amorphous InGaZnO4 of low density (4.75 g/cm³), O atom (bonded to 2 In and 1 Ga; 3.44 Å from the defect) at interstitial H (charge -1; as a hydroxyl; nearest metals Zn at 2.5 Å, In at 2.8 Å, Ga at 2.9 Å, In at 2.9 Å and Ga at 3.5 Å) by HSE06 on r2SCAN geometries (remark: such values missed their lab check; a learned potential made the glass; it may ionize in a larger cell; metals trap two of the electrons, and in HSE06 such forms are almost never as stable as charge +1; includes a lasting rearrangement of the glass) => quadrupole coupling C_Q of ¹⁷O 4.45 MHz